First-principles data

Task: estimate the RPBE on rescaled PBEsol geometries result for an atomic Cl adsorbate on the (111)-oriented surface of copper (#225) (unreconstructed vicinal (332), close-packed B-type steps (triangular microfacet), terrace width 11.7 Å, one Cl per 7.6 Å of step length, Cl at a step site bound to 2 step-edge Cu) (remark: not checked against measurements).
Answer: ΔE vs. lowest-energy terrace site -0.35 eV

Q: What does PBEsol give for an atomic Cl adsorbate on the (0001)-oriented surface of ruthenium (#194) (close-packed A step with fourfold microfacet, stepped (01$\bar{1}$9) without reconstruction (A and B steps alternate, average terrace width 10.5 Å), Cl* in a terrace-center hcp hollow, 3-fold coordinated by terrace Ru, 8.1 Å of step per Cl*) (remark: not checked against measurements)?
A: The ΔE vs. lowest-energy terrace site is 0.09 eV.

Task: estimate the PBEsol result for adsorbed atomic O on the (111) surface of Rh (Fm-3m) (unreconstructed, with the A step (close-packed, with a square microfacet), on the vicinal (557) surface with terraces 13.1 Å wide, one O per 8.0 Å of step, with O at the step, in an hcp hollow, bonded to 2 Rh of the step's edge and 1 Rh of the terrace) (remark: not checked against measurements).
Answer: ΔE vs. lowest-energy terrace site -0.15 eV

Q: What does PBEsol give for an atomic O adsorbate on the (111)-oriented surface of platinum (#225) (unreconstructed vicinal (332), close-packed B-type steps (triangular microfacet), terrace width 12.8 Å, one O per 8.3 Å of step length, O at a step site bound to 2 step-edge Pt) (remark: not checked against measurements)?
A: The ΔE vs. lowest-energy terrace site is -0.12 eV.

Q: What does r2SCAN+rVV10 on rescaled PBEsol geometries give for an atomic Cl adsorbate on the (111)-oriented surface of silver (#225) (surface: unreconstructed (557), step type: A, terrace width: 14.1 Å, step length per Cl: 8.6 Å, site: hcp hollow at step, coordination: 2 Ag (edge) + 1 Ag (terrace)) (remark: not checked against measurements)?
A: The ΔE vs. lowest-energy terrace site is -0.14 eV.

Task: estimate the r2SCAN+rVV10 on rescaled PBEsol geometries result for an atomic H adsorbate on the (110)-oriented surface of molybdenum (#229) (unreconstructed vicinal (5 4 $\bar{1}$) surface, steps along [1$\bar{1}$1], terrace width 11.5 Å, one H per 8.1 Å of step length, H at a step site, bound to 2 step-edge Mo) (remark: not checked against measurements).
Answer: ΔE vs. lowest-energy terrace site -0.09 eV

Q: What does RPBE on rescaled PBEsol geometries give for adsorbed atomic S on the (111) surface of Ni (Fm-3m) (unreconstructed, with the B step (close-packed, with a triangular microfacet), on the vicinal (332) surface with terraces 11.3 Å wide, one S per 7.3 Å of step, with S at the step, bonded to 1 Ni of the step's foot, 2 Ni of the step's edge and 2 Ni of the terrace) (remark: not checked against measurements)?
A: The ΔE vs. lowest-energy terrace site is -0.24 eV.